1. Cu on Ta's site in amorphous Ta50Si20N30, mean over sites: PBEsol on r2SCAN geometries (remark: not checked against measurements; a learned potential made the glass; only 1 site gave a value; sites were chosen for an easy hop of the host's atom) binding energy to a neighbouring Ta vacancy (positive if they attract) -0.49 eV
2. Ga on Ta's site in amorphous Ni50Ta50, mean over sites: RPBE on r2SCAN geometries (remark: not checked against measurements; a learned potential made the glass; only 2 sites gave a value; sites were chosen for an easy hop of the host's atom) binding energy to a neighbouring Ta vacancy (positive if they attract) 0.04 eV, barrier to hop into a neighbouring Ta vacancy 0.23 eV
3. Ta-site Nb in amorphous Ta$_{4}$N, arithmetic mean over sites: PBEsol on r2SCAN geometries (remark: not checked against measurements; a learned potential made the glass; sites were chosen for an easy hop of the host's atom) binding energy to a neighbouring Ta vacancy (positive if they attract) 0.04 eV, barrier to hop into a neighbouring Ta vacancy 0.63 eV, activation energy of the vacancy hop relative to Ta's own (barrier difference less binding) -0.16 eV
4. Ta-site Pt in amorphous Ta$_{4}$N$_{5}$, arithmetic mean over sites: RPBE on r2SCAN geometries (remark: not checked against measurements; a learned potential made the glass; some hops differ from the host atom's; only 1 site gave a value; sites were chosen for an easy hop of the host's atom) binding energy to a neighbouring Ta vacancy (positive if they attract) 0.37 eV, activation energy of the vacancy hop relative to Ta's own (barrier difference less binding) 0.81 eV
5. Ta-site Ge in amorphous Ni$_{50}$Ta$_{50}$, arithmetic mean over sites: RPBE on r2SCAN geometries (remark: not checked against measurements; a learned potential made the glass; only 2 sites gave a value; sites were chosen for an easy hop of the host's atom) binding energy to a neighbouring Ta vacancy (positive if they attract) 0.05 eV, barrier to hop into a neighbouring Ta vacancy 0.34 eV
6. Zr on Ta's site in amorphous Ru37Ta37N26, mean over sites: RPBE on r2SCAN geometries (remark: not checked against measurements; a learned potential made the glass; only 2 sites gave a value; sites were chosen for an easy hop of the host's atom) binding energy to a neighbouring Ta vacancy (positive if they attract) -0.11 eV, barrier to hop into a neighbouring Ta vacancy 1.03 eV, activation energy of the vacancy hop relative to Ta's own (barrier difference less binding) -0.36 eV
7. Ta-site Si in amorphous TaB$_{2}$, arithmetic mean over sites: r2SCAN (remark: not checked against measurements; a learned potential made the glass; sites were chosen for an easy hop of the host's atom) binding energy to a neighbouring Ta vacancy (positive if they attract) 0.18 eV, barrier to hop into a neighbouring Ta vacancy 0.58 eV
8. P on Ta's site in amorphous Ru37Ta37N26, mean over sites: r2SCAN (remark: not checked against measurements; a learned potential made the glass; only 1 site gave a value; sites were chosen for an easy hop of the host's atom) binding energy to a neighbouring Ta vacancy (positive if they attract) 0.05 eV, barrier to hop into a neighbouring Ta vacancy 1.57 eV